Formula & Method & Remark & Result \\
\hline
BaOs on amorphous HfSiO4 & r²SCAN & a learned potential made the glass & vacuum work function of the electrode cleaved from the insulator 2.27 eV \\
a-ZrO$_2$/ReTi interface & r²SCAN & a learned potential made the glass & vacuum work function of the electrode cleaved from the insulator 3.70 eV; unrelaxed work of separation 3.92 J m-2 \\
Au3Ba on amorphous Al2O3 & r²SCAN & a learned potential made the glass & vacuum work function of the electrode cleaved from the insulator 2.16 eV; unrelaxed work of separation 1.18 J m-2 \\
a-Al$_2$O$_3$/IrSi$_3$ interface & r²SCAN & a learned potential made the glass & vacuum work function of the electrode cleaved from the insulator 4.72 eV; unrelaxed work of separation 1.57 J m-2 \\
a-Al$_2$O$_3$/Ca interface & r²SCAN & a learned potential made the glass & vacuum work function of the electrode cleaved from the insulator 2.81 eV \\
a-HfSiO$_4$/Y$_3$Pt interface & r²SCAN & a learned potential made the glass & vacuum work function of the electrode cleaved from the insulator 2.82 eV \\
a-Al$_2$O$_3$/AlTi interface & r²SCAN & a learned potential made the glass & vacuum work function of the electrode cleaved from the insulator 3.95 eV; unrelaxed work of separation 1.87 J m-2 \\
a-HfO$_2$/PtSr interface & r²SCAN & a learned potential made the glass & vacuum work function of the electrode cleaved from the insulator 2.49 eV; unrelaxed work of separation 2.34 J m-2 \\
AlFe on amorphous Al2O3 & r²SCAN & a learned potential made the glass & vacuum work function of the electrode cleaved from the insulator 4.07 eV; unrelaxed work of separation 1.57 J m-2 \\
a-Al$_2$O$_3$/Rh$_3$Ta interface & r²SCAN & a learned potential made the glass & vacuum work function of the electrode cleaved from the insulator 4.43 eV; unrelaxed work of separation 1.71 J m-2 \\
Be on amorphous HfO2 & r²SCAN & a learned potential made the glass & vacuum work function of the electrode cleaved from the insulator 4.13 eV; unrelaxed work of separation 3.29 J m-2 \\
a-HfO$_2$/Cd$_3$Hf interface & r²SCAN & a learned potential made the glass & vacuum work function of the electrode cleaved from the insulator 3.66 eV; unrelaxed work of separation 1.55 J m-2 \\
a-ZrO$_2$/AlIr interface & r²SCAN & a learned potential made the glass & vacuum work function of the electrode cleaved from the insulator 4.29 eV; unrelaxed work of separation 2.89 J m-2 \\
a-ZrO$_2$/CaTa interface & r²SCAN & a learned potential made the glass & vacuum work function of the electrode cleaved from the insulator 2.96 eV; unrelaxed work of separation 3.42 J m-2 \\
a-HfO$_2$/Hf$_3$Sr interface & r²SCAN & a learned potential made the glass & vacuum work function of the electrode cleaved from the insulator 2.75 eV; unrelaxed work of separation 2.94 J m-2 \\
AlCa on amorphous ZrO2 & r²SCAN & a learned potential made the glass & vacuum work function of the electrode cleaved from the insulator 2.83 eV; unrelaxed work of separation 2.51 J m-2 \\
BiTa on amorphous HfSiO4 & r²SCAN & a learned potential made the glass & vacuum work function of the electrode cleaved from the insulator 4.05 eV; unrelaxed work of separation 0.158 J m-2 \\
a-HfO$_2$/HfNi interface & r²SCAN & a learned potential made the glass & vacuum work function of the electrode cleaved from the insulator 3.60 eV; unrelaxed work of separation 3.49 J m-2 \\
a-HfSiO$_4$/MgSc interface & r²SCAN & a learned potential made the glass & vacuum work function of the electrode cleaved from the insulator 3.20 eV; unrelaxed work of separation 1.81 J m-2 \\
a-Al$_2$O$_3$/Ta interface & r²SCAN & a learned potential made the glass & vacuum work function of the electrode cleaved from the insulator 3.93 eV; unrelaxed work of separation 3.14 J m-2 \\
a-HfO$_2$/Pd$_3$Ta interface & r²SCAN & a learned potential made the glass & vacuum work function of the electrode cleaved from the insulator 4.49 eV; unrelaxed work of separation 1.39 J m-2 \\
a-HfO$_2$/Ir$_3$Bi interface & r²SCAN & a learned potential made the glass & vacuum work function of the electrode cleaved from the insulator 3.86 eV; unrelaxed work of separation 0.231 J m-2 \\
a-HfO$_2$/Mg$_3$Ca interface & r²SCAN & a learned potential made the glass & vacuum work function of the electrode cleaved from the insulator 2.92 eV \\
Sb3Ta on amorphous Al2O3 & r²SCAN & a learned potential made the glass & vacuum work function of the electrode cleaved from the insulator 4.49 eV; unrelaxed work of separation 0.208 J m-2 \\
Ba3Ti on amorphous HfO2 & r²SCAN & a learned potential made the glass & vacuum work function of the electrode cleaved from the insulator 2.40 eV \\
Ba on amorphous HfSiO4 & r²SCAN & a learned potential made the glass & vacuum work function of the electrode cleaved from the insulator 2.28 eV \\
a-HfSiO$_4$/BiPt interface & r²SCAN & a learned potential made the glass & vacuum work function of the electrode cleaved from the insulator 3.90 eV; unrelaxed work of separation 0.145 J m-2 \\
Pt3Ni on amorphous Al2O3 & r²SCAN & a learned potential made the glass & vacuum work function of the electrode cleaved from the insulator 5.27 eV; unrelaxed work of separation 1.39 J m-2 \\
a-ZrO$_2$/HfNi interface & r²SCAN & a learned potential made the glass & vacuum work function of the electrode cleaved from the insulator 3.73 eV; unrelaxed work of separation 3.71 J m-2 \\
Pt3Re on amorphous Al2O3 & r²SCAN & a learned potential made the glass & vacuum work function of the electrode cleaved from the insulator 5.13 eV; unrelaxed work of separation 1.26 J m-2 \\
a-Al$_2$O$_3$/Al$_3$Pt interface & r²SCAN & a learned potential made the glass & vacuum work function of the electrode cleaved from the insulator 4.16 eV; unrelaxed work of separation 1.89 J m-2 \\
a-Al$_2$O$_3$/CaMg interface & r²SCAN & a learned potential made the glass & vacuum work function of the electrode cleaved from the insulator 2.80 eV \\